DFT results

formula, space group, system, measured, method, remark, result
As2 In3 Sb1, "Imm2, #44", -, -, DFT-PBE, doubtful, Hill-averaged shear modulus G_H 22.81 GPa; Hill-averaged Young's modulus 58.33 GPa; Poisson's ratio from the Hill-averaged bulk and shear moduli 0.278; calculated Vickers hardness (empirical relation) 3.445 GPa; v_L (polycrystal) 3.723 km/s; polycrystalline transverse sound velocity 2.063 km/s
Bi3 Ge1 Sb1 Te7, "P3m1, #156", -, -, DFT-PBE, -, harmonic average of the effective mass of holes over crystal directions 0.069 mₑ
TaS2, -, sheet, -, DFT-PBEsol, -, average nearest-neighbour interatomic distance 2.460 angstrom; thickness between the outermost atoms 3.070 angstrom; unit-cell edge length a 3.329 angstrom; average S-site bond length (3 nearest neighbors) 2.460 angstrom
Ca1 Mn1 O6 Sr1 Ti1, "Pmmm, #47", -0.75% biaxial strain in the (001) plane, -, DFT-PBEsol, -, net spin moment 0.30 Bohr magnetons per atom
Si1 Ti1, "Cmmm, #65", started as Cmmm, -, PET-OMat-S (machine-learned potential), -, total-energy difference E − E_Pnma 230.1 meV/atom
S1 Se1 W1, -, "two-dimensional crystal, +2.4% biaxial strain in its plane", -, DFT-PBEsol, without LO-TO splitting, maximum zone-center phonon frequency (no LO-TO splitting) 409 cm-1
Nb1 Ti5, "Pmmm, #47", -, -, PET-MAD-S 1.6 (machine-learned potential), doubtful: it relaxed to a cell whose proportions differ from the given one's by over 8%, average volume per atom 17.6 A^3/atom
Al1 Ga4 N5, "I-4, #82", -, -, PBE+D3, -, E_form -0.88 eV per atom
Al4 Ga1 In1 P6, "C222, #21", "+1.5% uniaxial strain along [010], other dimensions held", -, DFT-PBEsol, doubtful, conduction-band effective mass 0.36 mₑ
In2 P1 Sb1, "R3m, #160", -, -, DFT-r2SCAN, doubtful, mean density of states in a window of roughly ±0.2 eV centred on E_F 0.024 states/eV per atom
Cu5 Pt1, "C2/m, #12", -, -, TPSS, -, mean density of states in a window of roughly ±0.2 eV centred on E_F 0.316 states/eV per atom
B1 W2, "Pbcn, #60", on the lattice of W2C, -, AM05, -, mean density of states in a window of roughly ±0.4 eV centred on E_F 0.388 states/eV per atom
Nb1 S2, "P63mc, #186", -, Nb1 S2 (phase not stated): formation enthalpy -356 kJ/mol (298.15 K), PBE+D3(BJ), -, E_form -1.13 eV per atom
Al4 Ga1 In1 Sb6, "P3m1, #156", +0.8% biaxial strain in the (0001) plane, -, DFT-PBE, -, average volume per atom 31.5 A^3/atom
Hg2 S1 Te1, "Fmmm, #69", at 4 GPa, -, DFT-PBEsol, -, unit-cell edge length a 7.243 angstrom; unit cell dimension b 8.852 angstrom; length of lattice vector c 11.46 angstrom; mass density 10.14 g/cm3; average nearest-neighbour interatomic distance 2.713 angstrom
CdMg4S3Se2, R3m, -, -, PET-MAD-S 1.6 (machine-learned potential), -, lowest optical-branch frequency at the BZ center (negative for an imaginary mode) 35.37 cm-1
KYSn2O6, Amm2, at 7.5 GPa, -, DFT-r2SCAN, -, maximum first-shell bond length around yttrium 2.431 angstrom; ΔV/V_0 -4.486 %
Al2 S1 Se1, "P-6m2, #187", -, -, DFT (LDA), -, harmonic average of the effective mass of holes over crystal directions 0.468 mₑ; Hill-averaged shear modulus G_H 19.89 GPa; Hill-averaged Young's modulus 49.90 GPa; elastic stiffness coefficient c11 108.5 GPa; elastic stiffness coefficient c12 28.82 GPa
μ-Nb7Fe6, -, -, -, DFT-r2SCAN, -, mean density of states in a window of roughly ±0.4 eV centred on E_F 0.948 states/eV per atom; near-E_F spin polarization -0.84 %; largest local spin magnetic moment μ_spin 1.996 Bohr magnetons
CaMnFeAs2, I-4m2, -, -, PET-OMat-S (machine-learned potential), -, average volume per atom 17.8 A^3/atom
C1 N4 Ta1 W4, "P-6m2, #187", -, -, revPBE, "doubtful: the k-mesh, or the interpolation on it, may be too coarse", mean density of states in a window of roughly ±0.2 eV centred on E_F 0.382 states/eV per atom
Co1 Fe4, "Fmmm, #69", -, -, DFT-PBEsol, -, near-E_F spin polarization 7.72 %; largest local spin magnetic moment μ_spin 2.385 Bohr magnetons
W2VN3, C2/m, -, -, DFT-PBEsol, -, mean density of states in a window of roughly ±0.4 eV centred on E_F 0.625 states/eV per atom
S2 Sr1, "I4/mcm, #140", -, -, GW (G₀W₀@PBE), -, theoretical minimum vertical band gap 3.179 eV
Cs1 I3 Ni1, "P63/mmc, #194", -, -, DFT-PBEsol, -, harmonic average of the effective mass of holes over crystal directions 2.181 mₑ; largest local spin magnetic moment μ_spin 1.171 Bohr magnetons
SrGa2Se4, Cccm, +1.2% biaxial strain in the (010) plane, -, DFT (LDA), -, harmonic average of the effective mass of holes over crystal directions 0.661 mₑ
Bi1 Ca3 O7 V1, "I4mm, #107", -, -, DFT (LDA), -, net spin moment 0.06 Bohr magnetons per atom
wurtzite-derived MgGeN2, -, +0.75% biaxial strain in the (001) plane, -, PET-OMat-S (machine-learned potential), -, strain-induced change in total energy 1.322 meV/atom; half-trace of the in-plane stress tensor (compression negative) 2.305 GPa
zinc blende AlSb, -, +1% biaxial strain in the (111) plane, "unstrained AlSb (cubic, F-43m): density 4.26 g/cm³ (298 K); unstrained AlSb (sphalerite, F-43m): a = 6.136 Å (298 K)", DFT-PBEsol, -, unit-cell edge length a 6.198 angstrom; mass density 4.150 g/cm3; average nearest-neighbour interatomic distance 2.673 angstrom; minimum first-shell distance around Sb 2.673 angstrom; maximum first-shell bond length around antimony 2.688 angstrom; (111) out-of-plane strain -0.561 %
GaTaCGe, P3m1, -, -, DFT-PBE, -, unit-cell edge length a 3.348 angstrom; length of lattice vector c 14.42 angstrom; mass density 7.954 g/cm3; average nearest-neighbour interatomic distance 2.219 angstrom; maximum first-shell bond length around gallium 2.644 angstrom
rutile-type ZrO2, -, +0.5% biaxial strain in the (001) plane, "unstrained ZrO2 (baddeleyite, P21/c): size of the birefringence 0.07 (greatest minus least index); unstrained ZrO2 (phase not stated): electronic permittivity 4.8 (from refractive index squared), refractive index 2.19", DFT-PBEsol, -, lowest optical-branch frequency at the BZ center (negative for an imaginary mode) 121.2 cm-1; average ε_∞ 5.141; long-wavelength index of refraction (isotropic average) 2.267; birefringence (n_e − n_o) 0.142
O3 Sc1 Y1, "P63/mmc, #194", "+1.6% uniaxial strain along [1-100], other dimensions held", -, DFT-PBE, -, strain-induced change in total energy 2.438 meV/atom; uniaxial stress (tension positive) 3.841 GPa